Computed values

At the PBE level, an atomically thin sheet of ordered HfSe1.5S0.5 (remark: doubtful: the cell and its end members may not have kept one structure) shows an enthalpy of mixing from the two-dimensional end members HfS2 and HfSe2 of the same structure type of 1.514 meV per atom.
According to revPBE, an atomically thin sheet of Hf3Se5S (remark: doubtful: it includes the strain energy of another functional's geometry) has an enthalpy of mixing from the two-dimensional end members HfS2 and HfSe2 of the same structure type of -0.807 meV per atom.
At the MACE-MPA-0+D3(BJ) (machine-learned potential) level, an atomically thin sheet of ordered HfSe0.25S1.75 (remark: doubtful: the cell and its end members may not have kept one structure) shows an enthalpy of mixing from the two-dimensional end members HfS2 and HfSe2 of the same structure type of 0.792 meV per atom.
According to vdW-DF-cx, an atomically thin sheet of ordered HfSe0.5S1.5 (remark: doubtful: it includes the strain energy of another functional's geometry) has an enthalpy of mixing from the two-dimensional end members HfS2 and HfSe2 of the same structure type of 1.265 meV per atom.